DFT (r2SCAN) run on Co5O8 in C2/m (remark: the magnetic order is undecided) finished: maximum local magnetic moment = 2.63 μB, magnetization = 0.00 T, absolute value of the spin polarization at EF = 0.00 %, energy of the lowest non-ferromagnetic order relative to the ferromagnetic state = -9 meV per magnetic atom
PBE0 run on Mg₃Al₄Mo(HPO₄)₄(PO₄)₄·8H₂O in P1, No. 1 (remark: the magnetic order is undecided) finished: maximum local magnetic moment = 2.30 μB, magnetization = 0.06 T